Simulation summary

[HSE06 on r2SCAN geometries] a-Ga-Zn-O (cation ratio Ga:Zn = 1:5), Zn atom (bonded to 4 O; 3.56 Å from the defect) at interstitial H (charge -1; as H on metal; nearest metals Zn at 1.7 Å, Zn at 1.8 Å, Zn at 2.8 Å, Zn at 3.3 Å and Zn at 3.4 Å) (remark: such values missed their lab check; a learned potential made the glass; usually not the lowest form at this charge): C_Q(⁶⁷Zn) = 26.4 MHz
[r2SCAN meta-GGA] excess Be atom in non-crystalline TiB₂, initially placed in the largest voids and relaxed, averaged over sites (remark: a learned potential made the glass): magnetic moment of Be at its equilibrium site = 0 μ_B, distance from Be to its nearest neighbor at rest = 1.83 Å
[r2SCAN+rVV10 on rescaled rev-vdW-DF2 geometries] single Ir-for-Al substitution in the terminating Al plane of NiAl(100) (remark: the same calculation in rev-vdW-DF2 missed its lab check on pure metals; the clean slab may be magnetic): ΔE_sub (Ir from Ir(s), Al to Al(s)) = 0.12 eV
[r2SCAN meta-GGA] α-quartz GeO2 (P3121), Al on Ge's site next to N on O's site, charge +1, C1 symmetry, local vibrational mode: the 5th highest of 5 found about its light atoms, in a phonon gap (remark: its lab check passed, but had no case like this): harmonic frequency = 367 1/cm, harmonic vibrational frequency with the defect's ¹⁴N replaced by ¹⁵N = 364 1/cm
[r2SCAN meta-GGA] TiC (Fm-3m), Ar trapped at a vacancy of C, Ar next to 6 Ti and 12 C, including the vacancy's formation, Ar taken from Ar gas, removed C referred to the pure element (remark: not checked against measurements): solution energy without ZPE correction = 6.21 eV, dissolution energy including zero-point vibrational energy = 6.27 eV
[PBE0-D4//rev-vdW-DF2] solid Os(C5H4Br)(C5H5) (C5H4Br has SMILES Brc1ccc[cH-]1), hypothetical molecular crystal, P21/m, primitive cell containing 2 f.u., structure prototype: the Ru analog (remark: the same calculation in rev-vdW-DF2 missed its lab check on differences between like compounds; melting and decomposition are ignored; this method overstates metal-organics' vapor pressures, on average over tenfold): vapour pressure at 25 °C expressed as log₁₀(p/Pa) = 0.0, vapour pressure at 50 °C expressed as log₁₀(p/Pa) = 1.2, vapour pressure at 100 °C expressed as log₁₀(p/Pa) = 3.2, vapour pressure at 150 °C expressed as log₁₀(p/Pa) = 4.6, temperature at which the vapour pressure of the solid reaches 1 Torr = 344 K
[r2SCAN ΔSCF on r2SCAN+rVV10 geometries] silanol-terminated SiO₂ (α-cristobalite, (101) face) with 4.9 single ≡Si–OH sites per nm², Sn atom (bonded to 2 Cl, and to O of the surface) of intact adsorbed SnCl2, surface coverage 0.61 nm⁻² (remark: its lab check passed, but had no case like this; its calibration, in a metal, may not carry over): Sn 3d5/2 BE (vs. E_vac of the adsorbate-free surface, one-point calibration to experiment) = 493.20 eV
[r2SCAN+rVV10] ScF₃(100) (5-fold-coordinated site), ligand transfer F* + Zn(CH3)2 → CH3* + ZnF(CH3), which hands CH3 to a top Sc atom (originally bonded to 5 F), 1.62 nm² supercell (remark: the product has a lower form): new carbon–scandium bond length in the product = 2.17 Å
[PBEsol ΔSCF on r2SCAN+rVV10 geometries] OH-terminated amorphous HfO₂ (6.7 OH nm⁻²), I atom (bonded to Hf of the surface; accepting an H bond from O) of reacted SiI4 (split into I3Si (on O) and I (on Hf)), surface coverage 0.84 nm⁻² (remark: its lab check passed, but had no case like this; one small patch, and a learned potential made the glass; other products may be lower): I 3d5/2 BE (vs. E_vac of the adsorbate-free surface, one-point calibration to experiment) = 622.93 eV
[ωB97M-V//ωB97X-D3(BJ)] gaseous Mg(Me-amd), name: (N,N'-dimethylacetamidinato)magnesium (remark: not checked against measurements): IE_ad = 5.67 eV
[transition-state theory on r2SCAN+rVV10] otherwise H-passivated Si(001)-2×1 surface, reaction Ge2H5* → GeH* + GeH4(g) (elimination from an adsorbed fragment; the group's GeH3 leaves with one of its own H atoms) at the two atoms of one dimer (Ge-Ge2H5 and Ge-H), 2.36 nm² supercell (remark: not checked against measurements; the products lie above the transition state): base-10 logarithm of the rate constant (s⁻¹) at 400 °C, with the start of the path as the reference state = 2.1, base-10 logarithm of the rate constant (s⁻¹) at 600 °C, with the start of the path as the reference state = 4.6, base-10 logarithm of the rate constant (s⁻¹) at 800 °C, with the start of the path as the reference state = 6.2, base-10 logarithm of the rate constant (s⁻¹) at 1000 °C, with the start of the path as the reference state = 7.3
[harmonic transition-state theory on r2SCAN+rVV10//rev-vdW-DF2] reaction MoHCp(CO)3* → MoHCp(CO)2* + CO* on Mo(110) precovered with 9.1 NH per nm², supercell area of 1.75 nm² (remark: the same calculation in rev-vdW-DF2 missed its lab check on clean surfaces' barriers; an adsorbed state may be short-lived; it may split as it lands; the layer has a lower arrangement that the search missed; may be too fast, as any rise to the separated fragments isn't counted): 200 °C forward rate constant, log10(k/s⁻¹) = 9.8, 300 °C forward rate constant, log10(k/s⁻¹) = 10.4, 400 °C forward rate constant, log10(k/s⁻¹) = 10.8
[HSE06-D3(BJ)//r2SCAN+rVV10 with a ωB97M-V cluster correction] (0001) surface of β-Si₃N₄ terminated by NH₂ (6.0 nm⁻²) and NH (6.0 nm⁻²), etch step (*N)2(*NH)Zr(NH2) + HF(g) + H2O(g) → (*N)2(*NH)ZrF + H2O(g) + NH3(g) (HF replacing NH2, with H2O as the proton's relay; Zr in place of the reacting Si atom; the site also has a dative bond to *NH), cell area 1.50 nm² (remark: not checked against measurements; a proton is already shared or passed in the adsorbed state): total adsorption energy of the two co-adsorbed reactants (negative for exothermic adsorption) = -1.26 eV
[r2SCAN molecular dynamics] Cl-modified Ge(100) (3.1 Cl atoms/nm² added to the clean p(2×2) buckled-dimer surface), recoil ejection of GeCl from the surface, individual trajectory after a 6.1 eV surface-normal kick toward the vacuum on GeCl as a whole, linked to the slab by 3 Ge–Ge bonds, its Ge located 2.03 Å below the uppermost atom, 1.28 nm² cell at 0 K: E_kin,⊥(GeCl) at t = 185.32 fs = 0.65 eV, E_kin,⊥(GeCl) at t = 238.91 fs = 0.43 eV
[transition-state theory on rev-vdW-DF2//r2SCAN+rVV10] otherwise bare AlN(101̄0) surface, reaction SiH3* → SiH2* + H* (decomposition of an adsorbed fragment; the group's H moves to a surface Al atom that is three or more bonds from its site, and its Si atom bonds to a surface N atom that is two bonds from its site) at two bonded surface atoms (Al-H and N-SiH3), cell area 1.23 nm² (remark: r2SCAN+rVV10 missed its lab check on barriers): lg(k/s⁻¹) for passage through the transition state at 1100 °C = 8.7, lg(k/s⁻¹) for passage through the transition state at 1350 °C = 9.4, lg(k/s⁻¹) for passage through the transition state at 1600 °C = 9.8
[ωB97M-V//ωB97X-D3(BJ)] bimolecular gas-phase exchange NbH₂F₃ + SiH₄ → NbH₃F₂ + SiH₃F: Eckart transmission coefficient for the highest-energy transition state at 100 °C = 1, Eckart transmission coefficient for the highest-energy transition state at 200 °C = 1, Eckart transmission coefficient for the highest-energy transition state at 300 °C = 1, Eckart transmission coefficient for the highest-energy transition state at 400 °C = 1
[ωB97M-V/SMD//B3LYP-D4 with no outer waters] the aqueous equilibrium [Pb(SO4)(H2O)3] + SO4²⁻ ⇌ [Pb(SO4)2(H2O)3]²⁻, ligand, in any protonation state: sulfate (remark: this method missed its lab check; the method's mean absolute error on like measurements is 9.3 log units): lg K for complex formation at 25 °C = 4.3, standard Gibbs free energy of reaction at 25 °C = -24.8 kJ/mol
[collision-limit rate theory on r2SCAN-D4//ωB97X-D3(BJ)] gas-phase oxidative addition of SiH₂Cl₂ to RhH(PF₃)₃ to form RhH₂(SiHCl₂)(PF₃)₃ (remark: the same calculation in ωB97M-V missed its lab check on rates; no saddle was found, and the real rate may be far lower; may be far slower at low pressure): upper bound on log10 k_HPL at 100 °C (k in cm³/molecule/s) = -9.6, upper bound on log10 k_HPL at 200 °C (k in cm³/molecule/s) = -9.6, upper bound on log10 k_HPL at 300 °C (k in cm³/molecule/s) = -9.5, upper bound on log10 k_HPL at 400 °C (k in cm³/molecule/s) = -9.5
[r2SCAN meta-GGA] non-crystalline In₂O₃, O atom (bonded to 4 In; 3.12 Å from the defect) at an O vacancy holding two H (charge +2; as one H on metal and a hydroxyl; the missing O was bonded to 4 In; nearest metals In at 2.0 Å, In at 2.3 Å, In at 2.4 Å, In at 2.9 Å and In at 4.0 Å) (remark: such values missed their lab check; a learned potential made the glass): ¹⁷O C_Q = 3.35 MHz, asymmetry parameter of the nuclear quadrupole interaction = 0.37
[r2SCAN+rVV10] (0001)-oriented wurtzite Ga₀.₆₇Sc₀.₃₃N between short-circuited aluminum-terminated RhAl(001) electrodes, thickness 8 cation planes, zigzag-chain ordered alloy (minority cation), CsCl-type RhAl electrodes strained to the film's lattice, abrupt monodomain model, planes counted from the electrode P points away from (remark: not checked against measurements): mean Bader charge per cation in cation plane 1 = 1.67 e, mean Bader charge per cation in cation plane 2 = 1.69 e, mean Bader charge per cation in cation plane 3 = 1.69 e, mean Bader charge per cation in cation plane 4 = 1.69 e, mean Bader charge per cation in cation plane 5 = 1.69 e, mean Bader charge per cation in cation plane 6 = 1.69 e
[HSE06 hybrid DFT] MgAl₂O₄ spinel, Bi atom occupying a Mg lattice site, μ_i = μ_i(pure element) for every species (remark: not checked against measurements): energy of formation for net charge -1 with the electron chemical potential at the VBM = 15.34 eV
[DFT (PBEsol)] lanthanum silicide LaSi₂ (I4₁/amd, No. 141), random distribution of silicon vacancies, 6.2 defects per 100 lattice sites, i.e. 9% of the Si sublattice (remark: from only one cell): density = 5.10 g/cm³, volume dilatation referred to a perfect lattice of as many sites (uncertain by no less than 0.5 percentage points) = -1.9 %
[HSE06 hybrid DFT] periclase (MgO), Co atom occupying a Mg lattice site, charge 0, spin 3/2, about D2h symmetry, nucleus: Mg with 6 O at 2.09 to 2.10 Å, 4.21 Å from the atom with the most spin, mean of 6 alike (remark: the isotropic part lacks core polarization): smallest-magnitude principal value of the ²⁵Mg hyperfine tensor = -0.44 MHz, principal value of A(²⁵Mg) with the second-largest magnitude = -0.44 MHz, magnesium-25 hyperfine interaction along the principal axis of strongest coupling = -0.76 MHz
[HSE06 on r2SCAN geometries] a-Ga-Zn-O (cation ratio Ga:Zn = 1:1), O atom (bonded to 1 Ga and 3 Zn; 3.48 Å from the defect) at interstitial H (charge -1; as H on metal; nearest metals Zn at 1.7 Å, Zn at 1.7 Å, Zn at 2.8 Å, Zn at 3.1 Å and Ga at 3.2 Å) (remark: such values missed their lab check; a learned potential made the glass; usually not the lowest form at this charge): ¹⁷O C_Q = 2.65 MHz
[HSE06 hybrid DFT] V_O–S complex near the a-SiO₂/a-InGaZnO₄ interface, model 2, 0.4 Å deep in a-SiO₂, measured from interface 1 (remark: one site in one model; includes a wider rearrangement of the stack; the defect moves or rebonds away from this site; not checked against measurements): S binding energy at fixed charge state q = +2 (free-atom reference, positive = bound) = 3.55 eV, detachment energy of sulfur as a free atom when the Fermi level lies at the valence band edge of amorphous InGaZnO₄ = 4.51 eV
[detailed balance with unit sticking on r2SCAN+rVV10//rev-vdW-DF2] RuF₃ on the Al/Ru-terminated (110) surface of RuAl (remark: the same calculation in rev-vdW-DF2 missed its lab check on binding energies; the slab's lower magnetic state isn't used): log10(k_d/s⁻¹) for desorption at 200 °C = -35.6, log10(k_d/s⁻¹) for desorption at 300 °C = -26.1, log10(k_d/s⁻¹) for desorption at 400 °C = -19.4
[ωB97M-V//ωB97X-D3(BJ)] bimolecular gas-phase exchange ReF₆ + SiH(CH₃)₃ → ReHF₅ + SiF(CH₃)₃: Eckart transmission coefficient for the highest-energy transition state at 100 °C = 1, Eckart transmission coefficient for the highest-energy transition state at 200 °C = 1, Eckart transmission coefficient for the highest-energy transition state at 300 °C = 1, Eckart transmission coefficient for the highest-energy transition state at 400 °C = 1
[HSE06 hybrid DFT] a Ga vacancy near the interface of Si3N4 on the polar faces of Al0.25Ga0.75N, 3.2 Å into the Al0.25Ga0.75N from interface 1, the metal face, (0001), of Al0.25Ga0.75N against Si3N4, at a site bonded to 4 N (remark: one site in one model; the defect moves or rebonds away from this site; includes a wider rearrangement of the stack; this method missed its lab check): U_eff = E(q+1) + E(q−1) − 2E(q) at q = +3 = 0.98 eV
[r2SCAN+rVV10] Nb 6-atom cluster supported on TiN(111) with a complete O layer occupying the next layer of N sites, lowest-energy geometry found, no chemical reaction with the support (remark: this method missed its lab check; a larger cell may hold a lower, longer shape; rests on an intact structure that is metastable against reacting with the surface; an idealized termination): fragmentation energy into adsorbed clusters of 3 and 3 atoms = 1.36 eV
[r2SCAN meta-GGA] amorphous In-Zn oxide (In:Zn = 1:3), Zn atom (bonded to 4 O at 1.90 to 2.21 Å), defect-free, quenched sample 5 (remark: such values missed their lab check; a learned potential made the glass): C_Q(⁶⁷Zn) = -28.8 MHz, asymmetry parameter of the nuclear quadrupole interaction = 0.85
[r2SCAN meta-GGA] a-In-Ga-O (cation ratio In:Ga = 3:1), In atom (bonded to 4 O and 1 H; to 5 O without the defect; 1.89 Å from the defect) at an O vacancy holding one H (charge -1; as H on metal; the missing O was bonded to 3 In and 1 Ga; nearest metals In at 1.9 Å, In at 2.0 Å, Ga at 2.1 Å, In at 2.7 Å and Ga at 3.7 Å) (remark: not checked against measurements; a learned potential made the glass; it may ionize in a larger cell; metals trap two of the electrons, and in HSE06 such forms are almost never as stable as charge +1; without the cell's charged background, about 0.2 eV higher per unit of positive charge; with the core hole its sign may differ): initial-state contribution to the In 1s binding energy shift from the average over In atoms in the defect-free film = 0.29 eV, initial-state indium 1s core-electron binding energy minus that of the same atom without the defect = 0.32 eV
[r2SCAN meta-GGA] gallium arsenide GaAs (F4̄3m, No. 216), Ga-site Cu at the Ga-core Frank partial dislocation of vacancy character, (111) stacking fault bounded by a 1/3⟨111⟩ partial running along ⟨110⟩, minimum-energy core found, linear defect density 1 per 16.0 Å (remark: this method missed its lab check in Si): dislocation binding energy with the Fermi level at the middle of the band gap, positive if attractive, defect charge -2 in the bulk and 0 at the dislocation core = 0.90 eV, segregation energy to the dislocation for charge state 0, sign chosen so that positive means attraction = 1.34 eV, segregation energy to the dislocation for charge state -1, sign chosen so that positive means attraction = 0.83 eV, segregation energy to the dislocation for charge state -2, sign chosen so that positive means attraction = 0.64 eV